First-principles data

We ran HSE on an interstitial oxygen atom in As$_{2}$Se$_{3}$ (C2/m) and found that its distance from the O atom to its nearest neighbour, As (charge 0) is 1.75 Å and its distance from the O atom to its nearest neighbour, As (charge -2) is 1.76 Å.